Computed values

Task: estimate the HSE06 hybrid DFT result for Ga3PN2 [#36].
Answer: volume per atom 14 Å³ per atom

Q: What does DFT (PBEsol) give for Sr2AlVO6 [#225]?
A: The Voigt–Reuss–Hill shear modulus is 118.8 GPa, the Hill Young's modulus EH is 293.8 GPa, the elastic constant C11 is 311.7 GPa, the elastic constant C12 is 122.4 GPa and the elastic constant C44 is 138.4 GPa.

Q: What does PET-OMAD-S (machine-learned potential) give for La4Mg3Ga [#166] (at 2 GPa)?
A: The lowest optical phonon frequency at Γ (imaginary shown as negative) is 43.52 cm^-1.

Q: What does r2SCAN meta-GGA give for Ru6Ge2Si [#174]?
A: The computed energy gap is 0.0 eV.

Task: estimate the r2SCAN meta-GGA result for Ga3Al2N3Sb2 [#160].
Answer: heat of formation -0.4 eV/atom

Task: estimate the DFT (PBEsol) result for Pb3STeSe [#63].
Answer: heat of formation -0.4 eV/atom

Q: What does DFT-LDA give for In5NP2As2 [#160] (at 2 GPa)?
A: The volume per atom is 23 Å³ per atom.

Task: estimate the r2SCAN meta-GGA result for HfTiN2S [I4mm] (+0.5% biaxial strain in the (001) plane) (remark: without LO-TO splitting).
Answer: highest phonon wavenumber at q = 0 (without LO–TO splitting) 668 cm^-1

Q: What does WC give for Pd2AuIn2 [#156]?
A: The volume per atom is 19 Å³ per atom.

Q: What does BEEF-vdW give for Nb10SnPb [#12] (-2.25% uniaxial strain along [100], other dimensions held)?
A: The D(E) averaged from about 0.4 eV below to about 0.4 eV above EF is 0.859 states/eV per atom, the E_strained − E_unstrained is 7.438 meV per atom and the σ (uniaxial, tension positive) is -5.232 GPa.

Q: What does MACE-MPA-0 (machine-learned potential) give for V3CrB8 [#191]?
A: The elastic constant C44 is 223.7 GPa, the highest phonon frequency at q = 0 for the cell used in the calculation is 954.4 cm^-1, the VB2–CrB2 mixing energy (P6/mmm endmembers as reference) is -13.47 meV per atom, the isotropic Poisson ratio (VRH) is 0.198, the longitudinal sound speed in the polycrystalline material is 10.87 km/s and the transverse elastic wave velocity in the polycrystal is 6.669 km/s.

Task: estimate the r2SCAN meta-GGA result for ordered Sn0.125Si0.875 [#25].
Answer: computed energy gap 0.5 eV

Task: estimate the DFT-LDA result for ordered ZnS0.5Se0.5 [#160].
Answer: volume per atom 21 Å³ per atom

Task: estimate the r2SCAN meta-GGA result for Ti2RhPtSi2 [#187] (on the lattice of Ti2RhPtGa2).
Answer: D(E) averaged from about 0.2 eV below to about 0.2 eV above EF 0.594 states/eV per atom

Q: What does DD-r2SCANH give for Li2O [#225] (-4.5% biaxial strain in the (110) plane)?
A: The computed Eg (direct) is 9.626 eV.

Task: estimate the PET-OMAD-S (machine-learned potential) result for Y2CuAgSn [Amm2].
Answer: bulk modulus K 76 GPa

Q: What does PBEsol+DMFT give for Hf3FeCo2Pt6 [C2/m]?
A: The largest screened d-shell local moment in the paramagnetic phase is 2.142 μ_B and the largest instantaneous d-shell magnetic moment is 2.457 μ_B.

Q: What does MS-PBEl give for BaIrRhO6 [#149]?
A: The volume per atom is 15 Å³ per atom.

Task: estimate the AM05 result for Ti4C2SnP [P-6m2] (remark: doubtful: it includes the strain energy of another functional's geometry).
Answer: heat of formation -1.0 eV/atom

Task: estimate the DFT-LDA result for CsIn2 [Imma] (remark: without LO-TO splitting).
Answer: highest phonon wavenumber at q = 0 (without LO–TO splitting) 121 cm^-1

Task: estimate the MACE-MPA-0 (machine-learned potential) result for TaIrPtNi [#119].
Answer: volume per atom 15 Å³ per atom

Task: estimate the PET-MAD-S 1.6 (machine-learned potential) result for Cd3ZnS2Te2 [Pmm2] (remark: without LO-TO splitting).
Answer: highest phonon wavenumber at q = 0 (without LO–TO splitting) 268 cm^-1

Task: estimate the PET-MAD-S 1.6 (machine-learned potential) result for ordered Sn0.5Ge0.1Si0.4 [#44].
Answer: volume per atom 28 Å³ per atom

Q: What does DFT (PBEsol) give for W2V3 [Fmmm]?
A: The D(E) averaged from about 0.2 eV below to about 0.2 eV above EF is 0.987 states/eV per atom, the Voigt–Reuss–Hill shear modulus is 89.24 GPa, the Hill Young's modulus EH is 238.6 GPa, the isotropic Poisson ratio (VRH) is 0.337, the longitudinal sound speed in the polycrystalline material is 5.435 km/s and the transverse elastic wave velocity in the polycrystal is 2.698 km/s.